Crystal, Symmetry, measured, Functional, Formation energy [eV per atom]
Cs₇V₂F₁₁, I4/mmm, -, r2SCAN+U, -2.96
SrI₂, Fm3̄m, SrI2 (Pbca): formation enthalpy -135.5 kcal/mol (298 K), r2SCANh, -1.95
CsNbSe3, P63mc, -, HSEsol, -1.09
KMnFeF₆, F4̄3m, -, PBE, -2.44
CsBe₂(BO₃)F₂, R32, -, HSE06, -2.95
RbBiF₄, I4₁/amd, -, r²SCAN, -2.72
BaP2N4, Ima2, -, r²SCAN, -1.04
TiVNi₄Be₂, P4/mmm, -, r²SCAN, -0.37
Ni2CuZn, Fm-3m, -, r²SCAN, -0.10
KNdRu4P4, P4/mmm, -, r²SCAN, -0.93
HfCoCuGa, P3m1, -, r²SCAN, -0.36
Al₂SnTe₄, C2/c, -, r²SCAN, -0.44